Co2 Fe1 Se4 (C2/m, No. 12) by GGA-PBE => formation energy -0.3 eV/atom
Cd3 O4 Sn1 (P3m1, No. 156) by GGA-PBEsol => formation energy -1.0 eV/atom
Ba2 O6 Sc1 Ta1 (P4/mmm, No. 123) by WC (remark: doubtful: it includes the strain energy of another functional's geometry) => formation energy -3.2 eV/atom
Mn2Al8Ge (P21/c) by GGA-PBE => formation energy -0.1 eV/atom
Ge1 Pd1 Pt3 Si3 (Pm, No. 6) by revTPSS (remark: doubtful: it includes the strain energy of another functional's geometry) => formation energy -0.6 eV/atom
As3 P3 Pb2 Si4, sheet by PET-OMAD-S+D3(BJ) (machine-learned potential) => formation energy 0.3 eV/atom
KLiPb2Cl6 (P4/mmm) by DFT-LDA => formation energy -1.3 eV/atom
Li6S2HBr (C2) by GGA-PBEsol => formation energy -1.1 eV/atom
HfZr3S8 (R-3m) by r2SCAN meta-GGA => formation energy -1.5 eV/atom
Sb1 Te4 V1 (P-6m2, No. 187) by PET-OMat-S (machine-learned potential) (remark: doubtful: it includes the strain energy of another functional's geometry) => formation energy 0.0 eV/atom
Hf2 N2 O1 (I4/mmm, No. 139) by GGA-PBEsol => formation energy -2.3 eV/atom
C5 Si3 Ta2 (P3m1, No. 156) by MACE-MPA-0 (machine-learned potential) => formation energy -0.1 eV/atom
Al2 In1 Sb4 Sc1 (Pmm2, No. 25) by r2SCAN meta-GGA (remark: doubtful: it includes the strain energy of another functional's geometry) => formation energy -0.3 eV/atom
Ag2 Cl1 I1 (P4mm, No. 99) by MACE-MPA-0+D3(BJ) (machine-learned potential) => formation energy -0.5 eV/atom
Al1 As1 In2 P2 (P3m1, No. 156) by DFT-LDA (remark: doubtful: it includes the strain energy of another functional's geometry) => formation energy -0.3 eV/atom
B1 Co1 Ni1 (Fmmm, No. 69) by MACE-MPA-0 (machine-learned potential) => formation energy -0.3 eV/atom